Calculated properties

formula & space group & system & functional & remark & result \\
\hline
InGaZnO₄ in a low-density amorphous state at 4.75 g/cm³ & - & O atom (neighbours Ga at 1.82 Å (which has 4 O), Zn at 1.98 Å (4 O), In at 2.04 Å (5 O); 2.95 Å from the defect) at interstitial H (charge -1; as H on metal; nearest metals In at 1.8 Å, Ga at 2.8 Å, In at 3.1 Å, In at 3.1 Å and Zn at 3.2 Å) & LAK ΔSCF on r2SCAN geometries & not checked against measurements; a learned potential made the glass; usually not the lowest form at this charge; without the cell's charged background, about 0.2 eV higher per unit of positive charge & EB(O 1s) − ⟨EB(O 1s, defect-free film)⟩ -0.75 eV \\
α-quartz SiO₂ & P3₂21, trigonal & point defect Te_O, charge 0, atom: O with 2 Si at 1.61 to 1.62 Å, 4.9 Å from the defect & PBEsol ΔSCF on r2SCAN geometries & such values missed their lab check & O 1s core-level shift relative to the perfect crystal -0.16 eV \\